Calculated properties

Crystal, Space group, Case, Theory, Remark, Result
"initially bare monoclinic ZrO2(-111), after adsorbing 3.0 HCl per nm²", -, "removal of one surface atom as H2O(g), 1.33 nm² cell", rev-vdW-DF2//r2SCAN+rVV10, "not checked against measurements; a rebuilt layer, which a real surface needn't reach; an upper bound", "removal energy of the most easily removed site found, with surface species providing any ligands 1.20 eV"
ZrB2, "P6/mmm, no. 191", "vacancy-mediated rhenium diffusion, on Zr's site, paired with a vacancy of Zr", DFT-r2SCAN, -, Bader charge on Re in the most stable configuration 0.48 e; magnetic moment of the rhenium atom in the minimum-energy configuration 0 μB; defect relaxation volume in the ground state -11.1 Å³; shortest Re-B distance in the lowest-energy state 2.51 Å; shortest Re-Zr distance in the lowest-energy state 3.15 Å
InAs, "F-43m, no. 216", "under a constant hydrostatic tension of 2 GPa, in shear on (111) along [11-2], other stresses relaxed, stress and strain counted from the hydrostatic state", DFT-r2SCAN, -, volumetric strain at a shear strain of 21% -1.2 %; volumetric strain at a shear strain of 24.5% -1.7 %; volumetric strain at a shear strain of 28% -2.3 %; volumetric strain at a shear strain of 31.5% -3.0 %; volumetric strain at a shear strain of 35% -3.7 %; volumetric strain at a shear strain of 38.5% -4.7 %
5-layer WSe2 (AbA/CaC/BcB/AbA/BaB stacking), -, "sites lettered from the bottom, anions in capitals", rev-vdW-DF2, not checked against measurements; sensitive to the choice of valence shells, binding energy per pair of adjacent layers 22.64 meV/Å²
amorphous In-Zn mixed oxide with a molar In-to-Zn ratio of 1:1, -, "O atom (bonded to 2 In and 2 Zn; to 1 In and 2 Zn without the defect; 3.11 Å from the defect) at an O vacancy (charge 0; the missing O was bonded to 2 In and 2 Zn; nearest metals In at 1.4 Å, Zn at 1.7 Å, In at 2.6 Å, Zn at 2.7 Å and Zn at 3.0 Å)", HSE06 on r2SCAN geometries, such values missed their lab check; a learned potential made the glass; it may ionize in a larger cell, C_Q(¹⁷O) 1.72 MHz
a-TiSi2O6, -, "reaction Ti-O + NH3 → Ti-NH2 + H-O of one molecule with one Ti-O bond, at one 2.18 Å bond picked for a low product, with the attacked Ti bonded to 6 O, and the leaving O to 3 Ti at angles of 92° and 98° to the bond", r2SCAN on r2SCAN+rVV10 geometries, the same calculation in r2SCAN+rVV10 missed its lab check on reaction energies; a learned potential made the glass; other bonds change too; the search is unsure in glasses with a metal, E(product) − E(empty glass) − E(free molecule) -0.77 eV
amorphous In-Ga-Zn oxide (In:Ga:Zn = 2:1:3), -, "H atom (neighbours Ga at 1.57 Å (which has 3 O), Zn at 1.99 Å (4 O); nearest O at 2.41 and 2.82 Å) at an O vacancy holding one H (charge +1; as H on metal; the missing O was bonded to 1 Ga and 2 Zn; nearest metals Ga at 1.8 Å, Zn at 1.9 Å, Zn at 2.1 Å, Zn at 2.9 Å and Ga at 3.3 Å)", DFT-r2SCAN, "such values missed their lab check, which had only other elements; a learned potential made the glass", ²H QCC (C_Q) 0.087 MHz; electric field gradient asymmetry parameter 0.09
antipolar Pbca phase of ZrO2 with uncompensated oxygen vacancies at 3.12% of the oxygen sites, -, "clamped to the polar phase's (111) plane at -2% biaxial strain, in its own lowest orientation, Zr32O62 cell", DFT (LDA), not checked against measurements, "min(apc, bpc, cpc) 4.960 Å; median of the three pseudocubic lattice parameters 4.969 Å; max(apc, bpc, cpc) 5.171 Å"
5-fold site of α-AlF3(01-12), -, "reaction Al* + 3 F* + 3 Htfac(g) → Al vacancy + Al(tfac)3(g) + 3 HF(g) (tfac = trifluoroacetylacetonate) at a top Al atom (originally bonded to 5 F), 1.92 nm² cell", r2SCAN+rVV10, this method missed its lab check on which materials etch, overall energy of reaction per atom etched 4.34 eV
"In-Ga-Zn oxide (amorphous, 3:2:1 metal atomic ratio)", -, "O atom (bonded to 2 Ga and 1 Zn; 2.65 Å from the defect) at an O vacancy holding one H (charge -1; as H on metal; the missing O was bonded to 2 In, 1 Ga and 1 Zn; nearest metals Ga at 2.1 Å, In at 2.1 Å, Zn at 2.5 Å, In at 2.5 Å and In at 3.6 Å)", LAK on r2SCAN geometries, "such values missed their lab check; a learned potential made the glass; metals trap two of the electrons, and in HSE06 such forms are almost never as stable as charge +1; includes a lasting rearrangement of the glass", C_Q(¹⁷O) 3.05 MHz
the aqueous cleavage of the Si-Ge bond of Si(OH)2F-GeH3 (a cluster model of SiGe) by F⁻, -, "3 further explicit waters, etchant at 1 mol/L, associative path", PBE0-D3(BJ)/SMD//B3LYP-D4, this method missed its lab check; the change with temperature is unreliable; ωB97M-V's barriers for Ge and SiGe are far above those from measured etch rates, log10 of the Eyring rate constant per bond (s⁻¹) at 80 °C and 1 M etchant 5.8
wurtzite CdSe, -, erbium replacing cadmium, DFT-HSE06, a further charge may be stable; this method missed its lab check, highest stable charge state 1 e; lowest stable charge state 0.00 e
reaction iPr-amd* → CH3CH(CH3)NCCH3* + CH3CH(CH3)N* on Al/Cu-terminated η2-CuAl(001) (axes b < c < a), -, "iPr-amd: N,N'-diisopropylacetamidinate", r2SCAN+rVV10//rev-vdW-DF2, not checked against measurements, reaction energy for separately adsorbed reactants and products 0.15 eV
"Se substituted for the threefold-coordinated N of a dangling bond backed by three Ga, near the interface of Si3N4 with the polar faces of GaN", -, "1.1 Å into the GaN from interface 2, the N face, (000-1), of GaN against Si3N4", DFT-r2SCAN, one site in one model; shallow levels aren't counted; the defect moves or rebonds away from this site; its depth differs with its charge, "stable defect charge at EF − EV = 0, with EV that of GaN 2 e; stable charge state at the CBM of GaN 0.00 e"
Al3Ir, P63/mmc, "free-standing 1.94 nm thick (10-10) film, 16 atomic layers, both faces Al-terminated, 300 K, current along [0001]", PBEsol on rescaled r2SCAN geometries, not checked against measurements; partly reconstructed from the ideal cut, ballistic conductance per width G/W at -0.2 eV relative to the Fermi level 5.53 G₀/nm; ballistic conductance per width G/W at -0.1 eV relative to the Fermi level 5.30 G₀/nm; ballistic conductance per width G/W at +0.1 eV relative to the Fermi level 4.82 G₀/nm; ballistic conductance per width G/W at +0.2 eV relative to the Fermi level 5.04 G₀/nm
anatase-type TiO2 with Ti-site co-doping by 3 Ta and 1 Li per 16 formula units, -, "lowest arrangement found, stress-free", HSE06 on r2SCAN+rVV10 geometries, the same calculation in r2SCAN+rVV10 missed its lab check; the rutile cell can't hold a distortion that may lower it; these methods wrongly put other TiO2 phases below rutile, total energy referenced to the rutile polymorph -64.8 meV per formula unit